crystal	space group	case	method	remark	result
Sn$_2$Ca$_6$NS	Fm$\bar{3}$m, No. 225	-	PBEsol	-	density of states within about 0.4 eV of the Fermi energy 0.501 states/eV per atom
HfZr4C5	C2/m	neutral C vacancy (site 3 of 3), 30-atom cell	r2SCAN+SOC	-	density of states within about 0.4 eV of the Fermi energy 0.138 states/eV per atom
Cu$_4$La$_4$As$_3$P	Imm2, No. 44	-	PBEsol	-	density of states within about 0.4 eV of the Fermi energy 0.618 states/eV per atom; LaCuP–LaCuAs mixing energy (P63/mmc endmembers as reference) 2.788 meV atom⁻¹
CrMn2AuN	P2	Sb substituting for Au, 1 in 6	HISS	-	net μ$_{spin}$ per cell 0.737 μ_B; largest local magnetic moment (spin contribution) 3.738 μ_B
Bi$_3$Zn$_4$Sr$_4$AsF$_4$	I4mm, No. 107	-	HSE06	-	calculated electronic band gap 0.66 eV
(100)-oriented MoW$_4$ surface	I4/m, No. 87	d$_{slab}$ = 10.6 Å	HSE06	doubtful: it includes the strain energy of another functional's geometry	surface energy γ 4.15 J m⁻²
Co$_3$PtIr$_2$	P4/mmm, No. 123	-	PBEsol	-	C$_{13}$ 197.6 GPa; C$_{33}$ 405.9 GPa; C$_{44}$ 194.9 GPa; largest local magnetic moment (spin contribution) 1.433 μ_B; VRH Poisson's ratio 0.257; longitudinal acoustic velocity (polycrystalline average) 5.459 km/s
TaMo5Mn2Ru4	I4mm	-	r2SCAN+rVV10	doubtful: it includes the strain energy of another functional's geometry	Ta$_3$MnRu$_2$–Mo$_3$MnRu$_2$ mixing energy (P4/mmm endmembers as reference) 108.6 meV atom⁻¹
Y6Si2AsTe3	P-1	neutral Y vacancy (next to 3 Si and 3 Te), 36-atom cell	r2SCAN+D3(BJ)+SOC	-	density of states within about 0.4 eV of the Fermi energy 0.235 states/eV per atom
Sr4BiBr5	C2/m	-	HSE06	-	volume per atom 40.0 A^3/atom
Ba$_2$GeAs$_2$	P2$_1$/c, No. 14	S on the As site (SAs) (site 2 of 2), 1 out of 16	r2SCAN+D3(BJ)	doubtful: it includes the strain energy of another functional's geometry	energy of substitution -0.86 eV
Pd$_2$FeO$_6$	P$\bar{3}$1m, No. 162	two-dimensional crystal, 3-layer slab	r2SCAN+rVV10	doubtful	largest local magnetic moment (spin contribution) 3.453 μ_B